Er_Si in β-silicon carbide (neutral, 1 unpaired electron) was studied in r2SCAN + T-matrix and Boltzmann transport (remark: this method missed its lab check; leaves out scattering by the defect's spin or reorientation; may not be converged in the phonon mesh), where its lattice thermal conductivity at 300 K (1e17 defects/cm³) equals 500 W/(m K), its lattice thermal conductivity at 300 K (1e18 defects/cm³) equals 472 W/(m K), its lattice thermal conductivity at 300 K (1e19 defects/cm³) equals 359 W/(m K) and its lattice thermal conductivity at 300 K (1e20 defects/cm³) equals 158 W/(m K).
Interstitial Co in zinc-blende GaAs (F-43m) (charge +1, 2 unpaired electrons, no free-carrier scattering, 1e20 defects/cm³) was studied in r2SCAN + T-matrix and Boltzmann transport (remark: this method missed its lab check on dopants that give free carriers; the defect's scattering is probably a little low; leaves out scattering by the defect's spin or reorientation), where its lattice thermal conductivity at 300 K (with only the defect's force-constant change, as if it had no mass) equals 35.3 W/(m K).